DFT results

Formula & Symmetry & Case & Functional & Result & observed \\
\hline
NaAuSrSe2 & P2/c & - & PBEsol & calculated smallest direct gap 2.316 eV & - \\
Na2PbCdCl6 & R3 & +1% uniaxial strain along [1-100] & vdW-DF-cx & calculated smallest direct gap 3.662 eV & - \\
ScIn2AlN4 & Cmmm & at 6 GPa & HSE06 & calculated smallest direct gap 2.449 eV & - \\
KLi2F3 & Immm & biaxially strained by +0.8% in the (010) plane & HSE06 & calculated smallest direct gap 9.312 eV; energy relative to the unstrained cell 0.348 meV/atom; mean in-plane stress, positive in tension 0.589 GPa & - \\
Zr4PdPt3Ge4 & P-43m & - & HSE06 & calculated smallest direct gap 1.294 eV & - \\
NaLaIn2Cl6 & R3 & - & GW (G0W0@HSE06) & calculated smallest direct gap 6.065 eV & - \\
BiSbTe3 & P21/m & - & DD-RSH-CAM & calculated smallest direct gap 0.919 eV & - \\
RuAsTe & P2_1/c & +5.4% shear, axes [100] and [010] & HSE06 & calculated smallest direct gap 1.751 eV; energy relative to the unstrained cell 19.56 meV/atom; shear stress 5.933 GPa & - \\
RbLiWO4 & I-4 & uniaxial strain ε = -2.4% along [001] & r2SCAN & calculated smallest direct gap 5.613 eV & - \\
MgCu2GeSe4 & I-42m & - & GW (G0W0@HSE06) & calculated smallest direct gap 1.280 eV & - \\
SrBi2O4 & R-3m & uniaxial strain ε = +4.5% along [11-20] & mTASK & calculated smallest direct gap 3.884 eV & - \\
GeSiS4 & I-4 & - & mTASK & calculated smallest direct gap 3.832 eV & - \\
ZrSi2C3 & Pmm2 & - & MS-B86bl & calculated smallest direct gap 0.904 eV & - \\
InPbI2Br & Cm & - & HSE06 & calculated smallest direct gap 2.162 eV & - \\
zinc-blende MgSe & F-43m & biaxially strained by +1.2% in the (111) plane & HSE06 & calculated smallest direct gap 3.488 eV & unstrained MgSe (zinc blende, F-43m): band gap 4.05 eV (300 K) \\
NaLiAg2HfS4 & P-42m & biaxially strained by +2% in the (001) plane & r2SCAN & calculated smallest direct gap 2.891 eV & - \\